{"formula": "bare Cu2O(111) surface", "case": "Cl atom (in C3H7Cl2Si; bonded to Si) of reacted Si(nPr)Cl3 (split into C3H7Cl2Si (on Cu and O) and Cl (on Cu)), adsorption density 0.81 nm⁻²", "xc": "r2SCAN+rVV10", "remark": "another termination may be more stable; the surface is metastable, as it has a lower form; includes a rearrangement of the slab; other products may be lower", "internuclear distance of the chlorine-silicon bond [Å]": 2.03, "vertical distance above the highest heavy atom of the adsorbate-free surface [Å]": 2.2}
{"formula": "bare β-Si3N4 (0001) surface", "case": "Cl atom (in Cl2HSi; bonded to Si) of reacted SiHCl3 (split into Cl2HSi (on N and Si) and Cl (on Si)), adsorption density 0.67 nm⁻²", "xc": "r2SCAN+rVV10", "remark": "the surface is metastable, as it has a lower form; other products may be lower", "internuclear distance of the chlorine-silicon bond [Å]": 2.02, "vertical distance above the highest heavy atom of the adsorbate-free surface [Å]": 2.8}
{"formula": "monoclinic HfO2(-111) hydroxylated to 2.3 bridged and 2.3 terminal OH groups/nm²", "case": "Cl atom (in CH3Cl2Si; bonded to Si; accepting an H bond from O) of reacted SiMeCl3 (split into CH3Cl2Si (on Hf and O) and Cl (on Hf)), adsorption density 0.76 nm⁻²", "xc": "r2SCAN+rVV10", "remark": "other products may be lower", "internuclear distance of the chlorine-silicon bond [Å]": 2.08, "r(H···A) as hydrogen-bond acceptor from O–H [Å]": 2.38, "vertical distance above the highest heavy atom of the adsorbate-free surface [Å]": 2.1}
{"formula": "pristine NiSi(010) in the Pnma setting with b as the smallest lattice parameter", "case": "Cl atom (bonded to Si of the surface) of reacted NbCl5 (split into Cl3Nb (on Ni and Si), Cl (on Si) and Cl (on Ni and Si)), adsorption density 0.89 nm⁻²", "xc": "r2SCAN+rVV10", "remark": "the thin slab distorts; the surface is metastable, as it has a lower form; other products may be lower", "length of the Cl-Si bond to the substrate [Å]": 2.09, "vertical distance above the highest heavy atom of the adsorbate-free surface [Å]": 2.1}
{"formula": "Si(100)-(2×1), with one NH2 and one H on each dimer, and every NH2 on the same side of the row", "case": "Cl atom (bonded to Si; one of 6 alike) of intact adsorbed Si2Cl6, coverage 0.85 per nm²", "xc": "r2SCAN+rVV10", "internuclear distance of the chlorine-silicon bond [Å]": 2.13, "vertical distance above the highest heavy atom of the adsorbate-free surface [Å]": 2.4}
{"formula": "fluorinated wurtzite ZnO(10-10), with 11.9 F per nm²", "case": "Cl atom (bonded to Si, and to Zn of the surface) of intact adsorbed SiMe3Cl, coverage 0.75 per nm²", "xc": "r2SCAN+rVV10", "remark": "the surface is metastable, as it has a lower form; at best metastable, as a reacted form is lower; a bond of the surface opens", "internuclear distance of the chlorine-silicon bond [Å]": 2.17, "length of the Cl-Zn bond to the substrate [Å]": 2.38, "vertical distance above the highest heavy atom of the adsorbate-free surface [Å]": 2.1}
{"formula": "clean (100) facet of the cubic polymorph of TaN (distorted structure)", "case": "Cl atom (bonded to Si) of intact adsorbed SiCl4, adsorption density 0.65 nm⁻²", "xc": "r2SCAN+rVV10", "remark": "the thin slab distorts; the surface is metastable, as it has a lower form; partly dissociated, with a bond stretched by over 18%; at best metastable, as a reacted form is lower", "internuclear distance of the chlorine-silicon bond [Å]": 2.07, "vertical distance above the highest heavy atom of the adsorbate-free surface [Å]": 3.9}
{"formula": "p(2×2) asymmetric-dimer phase of clean Si0.5Ge0.5(100)", "case": "Cl atom (bonded to Si of the surface) of reacted BCl3 (split into BCl2 (on Ge) and Cl (on Si)), adsorption density 0.82 nm⁻²", "xc": "r2SCAN+rVV10", "remark": "one random arrangement of the alloy; other products may be lower", "length of the Cl-Si bond to the substrate [Å]": 2.08, "vertical distance above the highest heavy atom of the adsorbate-free surface [Å]": 1.5}